Simulation summary

ordered CdS0.5Se0.5 (I2_12_12_1) was studied in DFT (r2SCAN), where its lattice constant a equals 6.006 Å, its lattice constant b equals 6.007 Å and its lattice constant c equals 24.00 Å.
Within DFT (PBEsol), ordered Mg0.5Zn0.25Hg0.25S0.25Se0.75 (Pm) is found to have a bulk modulus of 55 GPa.